DFT results

formula	space group	theory	remark	energy of mixing from Hg2MgO3 and Cd2MgO3 in the Cmc21 structure [meV/atom]
monoclinic CdHgMgO3	Cc	HSE12	doubtful: it includes the strain energy of another functional's geometry	-2.595